{"compound": "Sr2Ag2US6", "space_group": "C2/m", "method": "r2SCAN+rVV10", "average Ag Bader charge [e]": 0.43, "average Sr Bader charge [e]": 1.54, "average U Bader charge [e]": 2.18, "average S Bader charge [e]": -1.02}
{"compound": "Rb2MgSn", "space_group": "Cmcm", "method": "r²SCAN", "average Rb Bader charge [e]": 0.70, "average Mg Bader charge [e]": 1.05, "average Sn Bader charge [e]": -2.45}
{"compound": "MgCo3O6", "space_group": "C2", "method": "r2SCAN+U", "average Mg Bader charge [e]": 1.78, "average Co Bader charge [e]": 1.55, "average O Bader charge [e]": -1.07}
{"compound": "Pd2V3TeS6", "space_group": "P-62m", "method": "r²SCAN", "average Pd Bader charge [e]": 0.16, "average V Bader charge [e]": 1.40, "average Te Bader charge [e]": 0.41, "average S Bader charge [e]": -0.82}
{"compound": "ThCr2Si2-type BaRu2As2", "method": "r²SCAN", "average Ba Bader charge [e]": 1.34, "average Ru Bader charge [e]": -0.19, "average As Bader charge [e]": -0.48}
{"compound": "Y5Ni2In", "space_group": "I4/mcm", "method": "r²SCAN", "average Y Bader charge [e]": 1.32, "average Ni Bader charge [e]": -2.05, "average In Bader charge [e]": -2.43}
{"compound": "Zr2Pt2Ag", "space_group": "P4/mbm", "method": "r²SCAN", "average Zr Bader charge [e]": 1.80, "average Pt Bader charge [e]": -1.64, "average Ag Bader charge [e]": -0.33}
{"compound": "Ba7Sn(BO3)6", "space_group": "R-3", "method": "r²SCAN", "average Ba Bader charge [e]": 1.63, "average Sn Bader charge [e]": 2.61, "average B Bader charge [e]": 2.39, "average O Bader charge [e]": -1.58}
{"compound": "K3Sn(CO3)(PO4)", "space_group": "P21/m", "method": "r²SCAN", "average K Bader charge [e]": 0.88, "average Sn Bader charge [e]": 1.43, "average C Bader charge [e]": 2.31, "average P Bader charge [e]": 3.85, "average O Bader charge [e]": -1.46}
{"compound": "CrSi2-type TaGe2", "method": "r²SCAN", "average Ta Bader charge [e]": 1.04, "average Ge Bader charge [e]": -0.52}
{"compound": "MgCuAgGa", "space_group": "F-43m", "method": "r²SCAN", "average Mg Bader charge [e]": 1.60, "average Cu Bader charge [e]": -0.58, "average Ag Bader charge [e]": -0.85, "average Ga Bader charge [e]": -0.18}
{"compound": "Na2GaAlTe4", "space_group": "I-4", "method": "r2SCAN+rVV10", "average Na Bader charge [e]": 0.85, "average Ga Bader charge [e]": 0.75, "average Al Bader charge [e]": 2.02, "average Te Bader charge [e]": -1.12}
{"compound": "CaSc5Bi6", "space_group": "C2/m", "method": "r2SCAN+rVV10", "average Ca Bader charge [e]": 1.36, "average Sc Bader charge [e]": 1.55, "average Bi Bader charge [e]": -1.52}
{"compound": "C14H12Br2N2Pb", "space_group": "C2/c", "method": "r2SCAN+rVV10", "average N Bader charge [e]": -1.33, "average H Bader charge [e]": 0.07, "average Pb Bader charge [e]": 1.25, "average C Bader charge [e]": 0.14, "average Br Bader charge [e]": -0.68}
{"compound": "Tl2AgU2Se6", "space_group": "C2/m", "method": "r2SCAN+rVV10", "average Tl Bader charge [e]": 0.59, "average Ag Bader charge [e]": 0.42, "average U Bader charge [e]": 1.97, "average Se Bader charge [e]": -0.92}
{"compound": "FeCo3", "space_group": "Pm-3m", "method": "r²SCAN", "average Fe Bader charge [e]": 0.28, "average Co Bader charge [e]": -0.09}